Computed values

crystal  symmetry  case  method  remark  result
free h-BN monolayer in vacuum  -  one impact of a neutral 5 eV O atom, incident along the normal, aimed at a point 0.1 Å from the highest B atom, on a line that passes 0.10 Å from B at the top and 1.38 Å from N at the top, slab at 0 K  r2SCAN molecular dynamics  the total energy wasn't well conserved; one trajectory, not a mean  end-of-run kinetic energy of the non-escaping atoms at t = 144 fs 2.13 eV; potential energy change at the end of the simulation (144 fs) 1.93 eV; cumulative energy removed by heat-bath damping at the end of the run (t = 144 fs) 0.19 eV
gaseous SbS2  -  name: antimony disulfide  binary-encounter-Bethe (BEB) theory on G0W0 levels//ωB97X-D3(BJ)  not checked against measurements  total EI cross section (10 eV) 0.214 Å²; total EI cross section (12 eV) 1.46 Å²; total EI cross section (15 eV) 3.95 Å²; total EI cross section (20 eV) 7.21 Å²; total EI cross section (30 eV) 11.0 Å²; total EI cross section (50 eV) 13.0 Å²
hydroxylated m-HfO2(001) with 7.6 bridging OH/nm²  -  band of the bend of OH bonded to two Hf (the highest in wavenumber of 3 such; one mode per cell) at the reacting site after the step O-H* + O-MoO2Cl* → (O)2MoO2* + HCl (earlier: MoO2Cl2 binds at O-H and loses Cl as HCl), 1.1 nm² cell  rev-vdW-DF2  not checked against measurements; the product may have lower forms  I_IR per cell (E ⊥ surface) 0.1 km/mol
2H-Se2W  P63/mmc  substitutional O on the Se site complexed with substitutional P on the Se site, 2H polytype, at the measured lattice, charge 0, C1 symmetry, local vibrational mode: the 5th highest of 7, mainly a stretch of W-P  r²SCAN  -  mode kinetic energy fraction on the defect P 0.88; kinetic energy fraction of the mode localized on a W neighbor at 2.06 Å from the defect O 0.08; inclination to the c axis of the motion of the phosphorus atom in the defect 69 deg
protonolysis reaction SnCl4(g) + PH3(g) → Sn(PH2)Cl3(g) + HCl(g)  -  -  r2SCAN-D4//ωB97X-D3(BJ)  the same calculation in ωB97M-V missed its lab check on activation energies  Δ‡H at 298 K (singlet PES, referenced to separated reactants) 92.0 kJ mol⁻¹
β-Si3N4  P63/m  Tc on Si's site, charge 0, spin 1/2, about Cs symmetry, nucleus: Si with 4 N at 1.71 to 1.75 Å, 3.27 Å from the atom with the most spin, mean of 2 alike  HSE06  -  local spin population from Voronoi analysis 0.006 electrons; l = 0 projected spin population in the atom's PAW sphere 0.003 electrons; site-projected net spin of p character (PAW sphere) 0.004 electrons; N_d↑ − N_d↓ in the atom's PAW sphere 0.001 electrons
tetragonal SrTiO3  I4/mcm  Hg on Ti's site, net spin 0 μB at charge +2 and 1 μB at charge +1  DD-r2SCAN  one charge is never the lowest (negative U); depends on the cell's size; may include a distortion of the host itself; such values missed their lab check  vertical optical emission energy, conduction band to defect, charge +2 before capture 1.21 eV; vertical photoionization energy for electron emission from charge state +1 3.54 eV; vertical luminescence energy for valence-band hole capture, initial defect charge +1 0.21 eV; vertical photoionisation energy for hole release from charge state +2 2.54 eV
amorphous In-Zn oxide (In:Zn = 5:1)  -  Zn atom (bonded to 4 O; 3.51 Å from the defect) at interstitial H (charge -1; as a hydroxyl; nearest metals Zn at 2.3 Å, Zn at 2.6 Å, In at 2.7 Å, In at 2.7 Å and In at 3.0 Å)  r²SCAN  not checked against measurements; a learned potential made the glass; it may ionize in a larger cell; metals trap two of the electrons, and in HSE06 such forms are almost never as stable as charge +1; includes a lasting rearrangement of the glass; without the cell's charged background, about 0.2 eV higher per unit of positive charge; with the core hole its sign may differ  initial-state Zn 1s core-level shift (CLS) from the mean Zn binding energy in the defect-free film 0.05 eV; change in the atom's initial-state Zn 1s binding energy on introducing the defect -0.02 eV
Ta2N  P-3m1  free-standing 0.47 nm thick (01-11) film, 6 atomic layers, both faces Ta-terminated and cut 0.18 Å above the next N layer, 300 K, current along [2-1-10]  PBEsol + non-self-consistent spin-orbit coupling on rescaled r2SCAN geometries  not checked against measurements; very sensitive to the Fermi level  width-normalized ballistic conductance 2.79 G₀/nm; ballistic conductance per unit area 0.463 ×10¹⁵ S/m²; specific ballistic conductance (G/A) divided by its bulk value 0.708; fraction of bulk conductivity at the same constant scattering time 0.386
amorphous Ga-Zn oxide (Ga:Zn = 5:1)  -  O atom (neighbours Ga at 1.94 Å (which has 3 O), Zn at 2.01 Å (4 O), Ga at 2.03 Å (4 O), Ga at 2.05 Å (5 O); 2.3 Å from the defect) at an O vacancy (charge 0; the missing O was bonded to 3 Ga; nearest metals Ga at 1.5 Å, Ga at 1.6 Å, Ga at 2.1 Å, Ga at 3.6 Å and Ga at 3.7 Å)  LAK ΔSCF on r2SCAN geometries  not checked against measurements; a learned potential made the glass  O 1s chemical shift in binding energy, referenced to the average of all O sites in the defect-free film -0.11 eV
rutile GeO2 (P42/mnm) with Nb on 4.17% of the Ge sites (1.5×10²¹ cm⁻³)  -  periodic array of neutral dopants, at the undoped r2SCAN lattice, no spin-orbit coupling  r²SCAN  not checked against measurements  calculated ⟨E⟩ − E_v of the majority-spin impurity band in the bandgap 2.41 eV; calculated energy of the in-gap impurity band bottom in the majority-spin channel with respect to the valence band edge 2.39 eV; calculated majority-spin in-gap impurity band maximum above the valence band edge 2.42 eV; in-gap impurity band filling (majority spin) 100 %; Nb contribution to the majority-spin impurity band in the band gap 79 %; weight on the first coordination shell of Nb of the majority-spin impurity band (IB) within the bandgap 4 %
OH-containing amorphous SiO2 (OH/Si molar ratio 1/6, cell composition Si36O75H6)  -  reaction Si-OH + HBr → Si-Br + H2O of one molecule with one Si-OH bond, at one 1.61 Å bond picked for a low transition state, with the attacked Si bonded to 4 O, and the leaving O to 1 H and 1 Si at an angle of 125° to the bond, at the transition state  r2SCAN+rVV10  the glass is a bond-switching model; the highest of 2 saddles  net atomic charge on the attacked Si (Bader) 3.16 e; AIM charge on the departing oxygen atom -1.34 e; Bader charge on the Br atom of the molecule -0.67 e; Bader effective charge of the H atom that undergoes transfer 0.65 e
monoclinic O2Zr  -  substitutional Ga on the Zr site complexed with substitutional Nb on the Zr site, in its lowest form at each charge  HSE06  not checked against measurements  formation energy relative to the unstrained crystal at -1.5% hydrostatic volume strain, defect charge 0 -117 meV; formation energy relative to the unstrained crystal at +1.5% hydrostatic volume strain, defect charge 0 114 meV; E_form(ε_biax = -2%) − E_form(ε_biax = 0), (001) plane, q = 0 -475 meV; E_form(ε_biax = +2%) − E_form(ε_biax = 0), (001) plane, q = 0 347 meV; change in defect formation energy at -1% strain under uniaxial stress along [100], charge state 0 -48 meV; change in defect formation energy at +1% strain under uniaxial stress along [100], charge state 0 52 meV
MoF6 on Si-terminated tetragonal MoSi2(112) in the presence of preadsorbed molybdenum (19.4 × 10¹⁴ atoms/cm²)  -  1.24 nm² cell  rev-vdW-DF2  an adsorbed state may be short-lived  ΔΦ_ads 1.08 eV
wurtzite GaN alloyed with Be and Zr at 16.7% and 16.7% of the cation sites, respectively  -  stress-free, one quasi-random Ga32Be8Zr8N48 cell, lowest unconstrained path found for polarization reversal in 48 formula units  HSE06 on r2SCAN+rVV10 geometries  -  calculated electronic band gap (at the transition state) 3.06 eV
protonolysis reaction SiF4(g) + H2O2(g) → SiF3OOH(g) + HF(g)  -  -  transition-state theory with Eckart tunneling on CCSD(T)//ωB97X-D3(BJ)  the same calculation in ωB97M-V missed its lab check on rates  log10 k at 100 °C (high-pressure limit, k in cm³ molecule⁻¹ s⁻¹) -31.5; log10 k at 200 °C (high-pressure limit, k in cm³ molecule⁻¹ s⁻¹) -27.7; log10 k at 300 °C (high-pressure limit, k in cm³ molecule⁻¹ s⁻¹) -25.2; log10 k at 400 °C (high-pressure limit, k in cm³ molecule⁻¹ s⁻¹) -23.4